{"compound": "HfTiVSi2Ge", "space_group": "Pmmn", "method": "TM", "remark": "doubtful: the cell and its end members may not have kept one structure", "formation energy referenced to the Cmmm phases of Ti2VSi2Ge and Hf2VSi2Ge [meV per atom]": 9.488}